Formula  System  Functional  Average Sb–Cl bond length [Å]  Closest approach of chlorine atoms in different molecules [Å]  min. intermol. Sb-Cl dist. [Å]
solid Sb2Cl10 (SMILES [Cl][Sb-]1([Cl])([Cl])([Cl])[Cl+][Sb-]([Cl])([Cl])([Cl])([Cl])[Cl+]1)  molecular solid crystallizing in P21/c, primitive cell containing 4 formula units  rev-vdW-DF2  2.443  3.44  4.31